Computed values

| Compound | Symmetry | Case | Method | Remark | Isotropic hyperfine coupling constant of ¹⁷⁷Hf [MHz] | ¹⁷⁷Hf dipolar HFC A_dip (A∥ = A_iso + 2A_dip) [MHz] |
|---|---|---|---|---|---|---|
| m-HfO₂ | - | N replacing O adjacent to N replacing O, charge +3, spin 1/2, on the O site with 3 Hf at a mean 2.08 Å and the O site with 3 Hf at a mean 2.08 Å, about C1 symmetry, nucleus: Hf with 5 O at 2.00 to 2.11 Å and 2 N at 2.28 to 2.33 Å, 2.28 Å from the atom with the most spin | DD-PBE0 on HSE06 geometries | the isotropic part lacks core polarization | -26.2 | 10.3 |
| HfZrO4 | Pc | vacancy of Zr, polar orthorhombic phase, Hf and Zr in alternate (001) planes, charge -3, spin 1/2, about C1 symmetry, nucleus: Hf with 7 O at 2.01 to 2.28 Å, 2.12 Å from the atom with the most spin | DD-PBE0 on HSE06 geometries | this charge is never the stable one; the isotropic part lacks core polarization | -22.0 | -0.68 |